{"compound": "cesium barium strontium chloride (Cs3BaSr2Cl9)", "space_group": "P-3m1", "method": "r²SCAN+rVV10", "hole mass (in the ab plane) [m_e]": 3.1, "hole mass (along c) [m_e]": 4.4}
{"compound": "NiLu2GeO6", "space_group": "R-3", "method": "r²SCAN+U", "hole mass (in the ab plane) [m_e]": 2.2, "hole mass (along c) [m_e]": 2.3}
{"compound": "Sr6As2PI3", "space_group": "C2/m", "method": "r²SCAN+rVV10", "hole mass (at 2° from a) [m_e]": 3.1, "hole mass (along b) [m_e]": 3.1, "hole mass (at 2° from the normal to the ab plane) [m_e]": 4.3}
{"compound": "ReK2Cl5F", "space_group": "I4mm", "method": "r²SCAN+rVV10", "hole mass (in the ab plane) [m_e]": 2.9, "hole mass (along c) [m_e]": 1.7}
{"compound": "sodium lithium lead oxide (Na3LiPb3O8)", "space_group": "R-3m", "method": "r²SCAN", "hole mass (in the ab plane) [m_e]": 10, "hole mass (along c) [m_e]": 6.9}
{"compound": "KH3F4", "space_group": "R-3c", "method": "r²SCAN", "hole mass (in the ab plane) [m_e]": 21, "hole mass (along c) [m_e]": 17}
{"compound": "C16H9ClF3N3O2", "space_group": "Pc", "method": "r²SCAN+rVV10", "hole mass (along b) [m_e]": 2.1}
{"compound": "C24H18Cl4Mn2N12", "space_group": "P-1", "method": "r²SCAN+rVV10", "hole mass (at 29° from the normal to the ac plane) [m_e]": 15, "hole mass (at 17° from [1−11]) [m_e]": 34}
{"compound": "sodium iron fluoride (Na2FeF6)", "space_group": "I4/mmm", "method": "r²SCAN+U", "hole mass (in the ab plane) [m_e]": 3.3}
{"compound": "magnesium chromium vanadium sulfide (Mg2Cr3VS8)", "space_group": "R-3m", "method": "r²SCAN", "hole mass (in the ab plane) [m_e]": 3.3, "hole mass (along c) [m_e]": 1.4}
{"compound": "lithium manganese chloride (LiMnCl3)", "space_group": "R-3", "method": "r²SCAN+U", "hole mass (in the ab plane) [m_e]": 3.6}
{"compound": "MnBO3", "space_group": "P21/m", "method": "r²SCAN+U", "hole mass (at 20° from the normal to the ab plane) [m_e]": 2.6, "hole mass (along b) [m_e]": 2.9, "hole mass (at 20° from a) [m_e]": 8.9}
{"compound": "indium chloride (InCl4)", "space_group": "C2/m", "method": "r²SCAN+rVV10", "hole mass (at 2° from [10−1]) [m_e]": 6.1, "hole mass (at 16° from [101]) [m_e]": 50}
{"compound": "Ba3BO3P", "space_group": "P63/mmc", "method": "r²SCAN", "hole mass (in the ab plane) [m_e]": 4.7, "hole mass (along c) [m_e]": 0.30}
{"compound": "francium osmium oxide (Fr3OsO4)", "space_group": "I4/mmm", "method": "r²SCAN", "hole mass (in the ab plane) [m_e]": 10, "hole mass (along c) [m_e]": 7.5}
{"compound": "Tl3TeCl7", "space_group": "Cm", "method": "r²SCAN+rVV10", "hole mass (at 2° from a) [m_e]": 0.76, "hole mass (along b) [m_e]": 1.6, "hole mass (at 2° from the normal to the ab plane) [m_e]": 4.2}